Computed values

ClN3Pb (space group P2_1/m, #11), uniaxial strain ∥ [001]: +1.6% / r2SCAN meta-GGA / energy relative to the unstrained structure: 0.466 meV/atom / uniaxial tensile stress (negative in compression): 0.535 GPa
CN5NbTi5 (space group P3m1, #156) / DFT-LDA (remark: doubtful: it includes the strain energy of another functional's geometry) / formation energy per atom: -1.82 eV/atom
TaIr (space group P4/mmm) / PET-OMAD-S (machine-learned potential) / formation energy per atom: -0.60 eV/atom
AuBa2Sr (space group P4/mmm, #123) / HSE06 hybrid DFT / lowest ω_opt(Γ) (< 0 if imaginary): 42.33 cm^-1
Al3PtSi2Y3 (space group P-62m, #189) / r²SCAN+rVV10 / theoretical Eg: 0.00 eV
Bi2NaO6Sc (space group R3, #146), +3% biaxial (0001) strain at constant perpendicular cell length / r²SCAN+D3(BJ) / energy relative to the unstrained structure: 22.24 meV/atom / average in-plane stress (tensile positive): 8.078 GPa
CuAlCOCl4 (space group P-1), -0.5% uniaxial strain along [100] / r²SCAN+D3(BJ) (remark: without LO-TO splitting) / maximum zone-center phonon frequency (no LO-TO splitting): 2166 cm^-1
HfCo3Zn2 (space group P4/mmm), on the lattice of VCo3Zn2 / HSEsol / theoretical Eg: 0.00 eV
ordered K1.5Rb0.5S (space group P-4m2, #115), P = 0.5 GPa / r2SCAN meta-GGA / lattice parameter a: 5.264 Å / unit cell dimension c: 7.443 Å / theoretical density: 2.149 g/cm3 / mean nearest-neighbour (NN) spacing: 3.213 Å / average distance from the K site to its 4 nearest neighbors: 3.213 Å
BeSSe2Zn2 (space group Imm2, #44) / DFT (PBEsol) / theoretical Eg: 2.00 eV
ordered CdS0.75Te0.25 (space group Cm, #8), uniaxial strain ∥ [100]: -1.5% / PBEsol+D3(BJ) / energy relative to the unstrained structure: 0.792 meV/atom / uniaxial tensile stress (negative in compression): -0.561 GPa
Na2TiCrS4 (space group P2/m) / optB88-vdW (remark: doubtful) / average DOS within approximately ±0.2 eV of the Fermi level: 0.450 states/eV per atom
CuHf4N2S (space group P-6m2, #187) / HISS / theoretical Eg: 0.00 eV
Al5N4 (space group R-3m, #166) / PET-OMAD-S (machine-learned potential) (remark: doubtful: it includes the strain energy of another functional's geometry) / formation energy per atom: -1.11 eV/atom
V4C3O (space group Cmmm) / DFT (PBEsol) / formation energy per atom: -0.90 eV/atom
CdK2S4Sn (space group I-4, #82) / r2SCAN meta-GGA / conduction-band effective mass: 0.37 m_e